## Ti(SeO₃)₂ (P2₁/c)
r2SCAN shifted to the HSE06 gap results
long-wavelength index of refraction: 2.03
electronic dielectric constant: 4.13
n(589 nm): 2.10
long-wavelength refractive-index anisotropy: 0.188
birefringence Δn at 589 nm: 0.209
Abbe number (ν_d): 20

## K₂FeCl₂F₂ (C2/m)
r2SCAN+U shifted to the HSE06 gap results
long-wavelength index of refraction: 1.60
electronic dielectric constant: 2.56
n(589 nm): 1.62
long-wavelength refractive-index anisotropy: 0.052
birefringence Δn at 589 nm: 0.058
Abbe number (ν_d): 48

## Na₃Sm₂SbTe₆ (C2/m)
r2SCAN+rVV10 shifted to the HSE06 gap results
long-wavelength index of refraction: 2.97
electronic dielectric constant: 8.85
n(589 nm): 3.65
long-wavelength refractive-index anisotropy: 0.264
birefringence Δn at 589 nm: 0.633
threshold energy for direct absorption of 1 per micrometer: 2.35 eV

## CsWBr₆ (R3m)
r2SCAN+U+rVV10 shifted to the HSE06 gap results
long-wavelength index of refraction: 2.22
electronic dielectric constant: 4.92
n(589 nm): 2.23
threshold energy for direct absorption of 1 per micrometer: 1.24 eV
computed absorption onset energy minus bandgap: 0.21 eV
threshold energy for direct absorption of 10 per micrometer: 1.27 eV

## BaAgF₄ (C2/c)
r2SCAN shifted to the HSE06 gap results
long-wavelength index of refraction: 1.66
electronic dielectric constant: 2.76
n(589 nm): 1.70
long-wavelength refractive-index anisotropy: 0.031
birefringence Δn at 589 nm: 0.049
Abbe number (ν_d): 21

## Ba₂MnTiO₆ (R-3m)
r2SCAN+U shifted to the HSE06 gap results
long-wavelength index of refraction: 2.28
electronic dielectric constant: 5.19
n(589 nm): 2.40
long-wavelength refractive-index anisotropy: 0.077
birefringence Δn at 589 nm: 0.103
Abbe number (ν_d): 13

## RbLaTiS4 (P21/m)
r2SCAN+rVV10 shifted to the HSE06 gap results
long-wavelength index of refraction: 2.26
electronic dielectric constant: 5.12
n(589 nm): 2.41
long-wavelength refractive-index anisotropy: 0.129
birefringence Δn at 589 nm: 0.165
Abbe number (ν_d): 11

## AlPaTiO₆ (P-31c)
r2SCAN shifted to the HSE06 gap results
long-wavelength index of refraction: 2.14
electronic dielectric constant: 4.58
n(589 nm): 2.20
long-wavelength refractive-index anisotropy: 0.001
birefringence Δn at 589 nm: 0.002
Abbe number (ν_d): 27

## RbCdGeAs₂ (P-1)
r2SCAN+rVV10 shifted to the HSE06 gap results
long-wavelength index of refraction: 3.03
electronic dielectric constant: 9.21
n(589 nm): 3.87
long-wavelength refractive-index anisotropy: 0.343
birefringence Δn at 589 nm: 0.838
threshold energy for direct absorption of 1 per micrometer: 1.70 eV

## Na₃CmCl₆ (R3)
r2SCAN+rVV10 shifted to the HSE06 gap results
long-wavelength index of refraction: 1.63
electronic dielectric constant: 2.67
n(589 nm): 1.65
long-wavelength refractive-index anisotropy: 0.004
birefringence Δn at 589 nm: 0.004
Abbe number (ν_d): 50

## LiAcNbN₃ (C2/c)
r2SCAN shifted to the HSE06 gap results
long-wavelength index of refraction: 2.74
electronic dielectric constant: 7.53
n(589 nm): 3.06
long-wavelength refractive-index anisotropy: 0.252
birefringence Δn at 589 nm: 0.420
threshold energy for direct absorption of 1 per micrometer: 2.37 eV

## ZnSiAsP (I212121)
r2SCAN shifted to the HSE06 gap results
long-wavelength index of refraction: 3.11
electronic dielectric constant: 9.67
n(589 nm): 3.47
long-wavelength refractive-index anisotropy: 0.024
birefringence Δn at 589 nm: 0.056
threshold energy for direct absorption of 1 per micrometer: 2.74 eV

## GdVO₃ (P-1)
r2SCAN+U shifted to the HSE06 gap results
long-wavelength index of refraction: 2.10
electronic dielectric constant: 4.40
n(589 nm): 2.16
long-wavelength refractive-index anisotropy: 0.103
birefringence Δn at 589 nm: 0.128
Abbe number (ν_d): 19

## Mn₃V₂O₈ (I-4)
r2SCAN+U shifted to the HSE06 gap results
long-wavelength index of refraction: 2.20
electronic dielectric constant: 4.84
n(589 nm): 2.33
long-wavelength refractive-index anisotropy: 0.104
birefringence Δn at 589 nm: 0.129
Abbe number (ν_d): 9.7

## FrGd₂CuS₄ (Cmcm)
r2SCAN+rVV10 shifted to the HSE06 gap results
long-wavelength index of refraction: 2.43
electronic dielectric constant: 5.90
n(589 nm): 2.61
long-wavelength refractive-index anisotropy: 0.129
birefringence Δn at 589 nm: 0.210
threshold energy for direct absorption of 1 per micrometer: 2.72 eV

## Rb₂DyAcSe₄ (P2/m)
r2SCAN+rVV10 shifted to the HSE06 gap results
long-wavelength index of refraction: 2.21
electronic dielectric constant: 4.90
n(589 nm): 2.34
long-wavelength refractive-index anisotropy: 0.107
birefringence Δn at 589 nm: 0.146
Abbe number (ν_d): 12

## C₁₁H₇ClO₃ (P-1)
r2SCAN+rVV10 shifted to the HSE06 gap results
long-wavelength index of refraction: 1.83
electronic dielectric constant: 3.34
n(589 nm): 1.88
long-wavelength refractive-index anisotropy: 0.501
birefringence Δn at 589 nm: 0.569
Abbe number (ν_d): 20

## ZnVP₂O₇ (P-1)
r2SCAN+U shifted to the HSE06 gap results
long-wavelength index of refraction: 1.71
electronic dielectric constant: 2.93
n(589 nm): 1.73
long-wavelength refractive-index anisotropy: 0.039
birefringence Δn at 589 nm: 0.042
Abbe number (ν_d): 58

## Ba5Bi2OTe (P4/mmm)
r2SCAN+rVV10 shifted to the HSE06 gap results
long-wavelength index of refraction: 2.86
electronic dielectric constant: 8.18
n(589 nm): 3.33
long-wavelength refractive-index anisotropy: 0.068
birefringence Δn at 589 nm: 0.289
threshold energy for direct absorption of 1 per micrometer: 1.01 eV

## AgCd2PuO6 (R3)
r2SCAN shifted to the HSE06 gap results
long-wavelength index of refraction: 2.63
electronic dielectric constant: 6.92
n(589 nm): 3.69
long-wavelength refractive-index anisotropy: 0.018
birefringence Δn at 589 nm: 0.273
threshold energy for direct absorption of 1 per micrometer: 1.94 eV

## Hg₃CrO₂F₆ (C2/m)
r2SCAN+U+rVV10 shifted to the HSE06 gap results
long-wavelength index of refraction: 1.86
electronic dielectric constant: 3.47
n(589 nm): 1.93
long-wavelength refractive-index anisotropy: 0.206
birefringence Δn at 589 nm: 0.247
threshold energy for direct absorption of 1 per micrometer: 2.56 eV

## TlIn5Br6 (C2/m)
r2SCAN+rVV10 shifted to the HSE06 gap results
long-wavelength index of refraction: 2.43
electronic dielectric constant: 5.92
n(589 nm): 2.73
long-wavelength refractive-index anisotropy: 0.001
birefringence Δn at 589 nm: 0.003
threshold energy for direct absorption of 1 per micrometer: 1.74 eV

## Cs₃HoEr₂S₆ (C2/m)
r2SCAN+rVV10 shifted to the HSE06 gap results
long-wavelength index of refraction: 2.18
electronic dielectric constant: 4.74
n(589 nm): 2.27
long-wavelength refractive-index anisotropy: 0.050
birefringence Δn at 589 nm: 0.063
Abbe number (ν_d): 16

## Tl4AgZn3F12 (Im-3m)
r2SCAN shifted to the HSE06 gap results
long-wavelength index of refraction: 1.95
electronic dielectric constant: 3.79
n(589 nm): 2.17
threshold energy for direct absorption of 1 per micrometer: 1.58 eV
computed absorption onset energy minus bandgap: 0.13 eV
threshold energy for direct absorption of 10 per micrometer: 2.12 eV